Simulation summary

1. Au2YLuSi2 (#187): DFT-r2SCAN shear modulus μ 62 GPa, elastic modulus 156 GPa
2. BiCs2Cl5 (#12): r2SCAN+rVV10 formation energy per atom -1.86 eV per atom